Simulation summary

- BaCaZn (space group P4/mmm, no. 123): GGA-PBEsol mean atomic volume 34.4 Å3/atom
- HgS4Sb2 (space group C2/m, no. 12): HSE mean atomic volume 26.6 Å3/atom
- NiRuY2Zn (space group Imm2, no. 44), biaxial ε∥ = -1%, (001) plane: r²SCAN mean atomic volume 18.9 Å3/atom
- Fe6BGe2 (space group P-62m): r2SCAN+rVV10 mean atomic volume 11.3 Å3/atom